- chlorine incorporated in place of oxygen in an amorphous oxide of In, Ga and Zn in the atomic ratio 2:1:1, Fermi level at the conduction band minimum, against ½Cl2 and ½O2: r2SCAN meta-GGA (remark: a learned potential made the glass; not checked against measurements; some of its traps are shallow in r2SCAN, and may ionise in a larger cell) formation energy standard deviation among defect sites, charge -1 0.57 eV
- gaseous Sc(SiH3)Cl2, name: dichloro(silyl)scandium: ωB97X-D3(BJ) r(Sc-Si) 2.680 Å, distance from central Sc to ligand Cl 2.272 Å, Cl-Sc-Cl bond angle 129 degrees, smallest ∠(Cl–Sc–Si) 115 degrees, maximum Cl-Sc-Si angle 116 degrees
- methylated amorphous SiO2 (a model of SiOCH), with 2.8 Si-CH3 and 1.4 OH per nm², carrying the product of O-H* + Mo(NtBu)2(NMe2)2 → O-Mo(NtBu)2(NMe2)* + HNMe2, H2 adsorbed, 1.45 nm² cell: HSE06-D3(BJ)//r2SCAN+rVV10 (remark: not checked against measurements; one patch of a glass that a learned potential made; the reference surface relaxed to a lower form; the slab may have a lower form) ΔE_ads for the molecularly adsorbed state (negative = stable) -0.08 eV
- the gas-phase reaction SbHCl2 → SbCl2 + H: CCSD(T)//PBE0-D3(BJ) enthalpy of bond dissociation at 298 K 258.8 kJ mol⁻¹
- otherwise H-covered Si(110), reaction AsH2* + H* → AsH* + H2(g) (elimination from an adsorbed fragment; the group's H leaves with the other site's H) at two bonded surface atoms (Si-AsH2 and Si-H), 1.25 nm² cell: r2SCAN+rVV10 (remark: its k-points omit Γ, so the gap may be too wide; the path's product lies well above the lowest) highest occupied orbital energy E_HOMO of the reacted slab (vacuum level at zero, any gaseous product desorbed) -5.10 eV, E_LUMO − E_vac of the slab after reaction, with any gaseous byproduct removed -4.10 eV
- aqueous [Ru(C3H2O4)(H2O)4]⁺ ion, octahedral, doublet, ligand bound by 2 carboxyl O; ligand, in any protonation state: malonate: ωB97M-V/SMD//B3LYP-D4 with 12 explicit outer waters intrinsic atomic orbital charge summed over the explicit outer waters 0.52 e
- polar Pca2₁ HfO2 containing Sr on 6.25% of cation sites together with compensating O-site vacancies on 3.12% of O sites, stress-free, one quasi-random Hf30Sr2O62 cell, uniform polarization reversal with the polar and spacer layers swapping roles: DFT-LDA (remark: not checked against measurements) polarization switching barrier 66.5 meV per formula unit, ΔE between final and initial polarization states, E_final − E_initial, with dopants kept on their original sites 57.8 meV per formula unit, half of the polarisation reversal 2P_s along the c-axis 46.6 μC cm⁻²
- amorphous In-Ga-Zn oxide (In:Ga:Zn = 1:2:1), Zn atom (with a share of the trapped electrons; neighbours O at 1.97, 2.02 and 2.22 Å; nearest metal Ga at 2.44 Å; 2.02 Å from the defect) at an O vacancy holding one H (charge -1; as H on metal; the missing O was bonded to 3 Ga; nearest metals Ga at 1.4 Å, Zn at 2.0 Å, Ga at 2.3 Å, Zn at 3.0 Å and Ga at 3.2 Å): r2SCAN ΔSCF (remark: not checked against measurements; a learned potential made the glass; metals trap two of the electrons, and in HSE06 such forms are almost never as stable as charge +1; without the cell's charged background, about 0.2 eV higher per unit of positive charge) ΔBE(Zn 2p) relative to the Zn mean in the defect-free film 0.10 eV